First-principles data

r2SCAN gives Sb at the Pb position (next to 6 S) in MgPb₃S₂Se₂ (No. 160) (1 in 12) a substitution energy of 1.86 eV.
WC gives In at the Ga position (site 3 of 5) in Ga₅Al₃N₇P (No. 156) (1 in 15) (remark: doubtful: it includes the strain energy of another functional's geometry) a substitution energy of 1.19 eV.
MACE-MPA-0 (machine-learned potential) predicts that Ga at the vanadium position (site 2 of 2) in TaV₂SnS₈ (No. 10) (1 in 4) (remark: doubtful: it includes the strain energy of another functional's geometry) has a substitution energy of 1.15 eV.
AM05 predicts that Cd at the Al position in PtAuAl₄ (No. 123) (1 in 16) (remark: doubtful: it includes the strain energy of another functional's geometry) has a substitution energy of 0.92 eV.